Simulation summary

When the (100) SrMnPdAs₂ surface (#119) (8.3 Å film) is calculated with optB86b-vdW, the WF is 4.13 eV. We ran HSE06 on the (010) surface of AgCuNiSn (Ama2) (8.9 Å film) and found that its WF is 4.40 eV. We ran MS-PBEl on the (11-20) surface of RuRh2 (P-3m1) (4.0 Å film) and found that its WF is 4.18 eV. When the (100) surface of Ni2HfGe2 (I4/mmm) (7.6 Å film) is calculated with WC, the WF is 4.63 eV. When N(Se) (site 1 of 5) in a sheet of Hf₃TiS₃Se₅ (1 in 15) is calculated with vdW-DF-cx (remark: doubtful), the WF is 6.17 eV. We ran rMS-RPBEl on a film, in (100) orientation, of Ta₄W (about 7 Å thick ({210} on the underlying cubic axes)) and found that its WF is 3.86 eV. We ran PBEsol+SOC on the (101) PrZnSbO surface (#129) (3.7 Å film) and found that its WF is 3.43 eV. When a film, in (100) orientation, of ScGeTe (about 10 Å thick (on the ordered crystal's own axes), with Se for the outermost Te) is calculated with PBEsol, the WF is 4.18 eV. When the (11-20) HfZrCu₆ surface (#148) (11.1 Å film) is calculated with vdW-DF3-opt2, the WF is 5.01 eV. We ran HSE06 on the (101) surface of Ti2Co2Cu (P4/mbm) (10.5 Å film) and found that its WF is 3.69 eV. When the (111) Cu₂P surface (#225) (12.5 Å film) is calculated with r2SCAN, the WF is 4.73 eV. When the (100) LaAu₂Ag₂ surface (#139) (10.0 Å film) is calculated with N12, the WF is 3.32 eV. We ran rVV10 on a 2D sheet of Hf₄Se₅Te₃ (#6) (1 layer) and found that its WF is 5.01 eV. We ran r2SCAN+SOC on the (001) surface of Pt8Te (I4/mmm) (5.9 Å film) and found that its WF is 5.41 eV. We ran r2SCAN on a (11-20) film of WMoGe2 (about 10 Å thick, with As for the outermost Ge) and found that its WF is 4.41 eV. When the (100) surface of V7Mo2 (C2/m) (9.0 Å film) is calculated with PBEsol, the WF is 3.95 eV. We ran PBEsol on the (100) surface of SrAgVTe3 (P21/m) (7.6 Å film) and found that its WF is 4.27 eV. We ran PBEsol on the (10-10) Ni₂Zn₂Ge surface (#164) (13.6 Å film) and found that its WF is 4.47 eV. When the (110) RhCo surface (#141) (5.1 Å film) is calculated with PBEsol, the WF is 4.67 eV. When the (001) Co₂Cu₂Al surface (#139) (21.3 Å film) is calculated with HSE06 (remark: doubtful), the WF is 4.34 eV. When the (001) surface of V2MoO6 (P42/mnm) (8.2 Å film) is calculated with PBEsol, the WF is 4.34 eV. We ran PBEsol on the (10-10) surface of Ba2Mg6Sn3 (P-62m) (7.6 Å film) and found that its WF is 3.24 eV. When the (100) Ba₂Cu₃O₅ surface (#65) (7.9 Å film) is calculated with HSE06, the WF is 4.37 eV. We ran PBEsol on the (100) CeCoGe₃ surface (#107) (8.5 Å film) and found that its WF is 4.02 eV.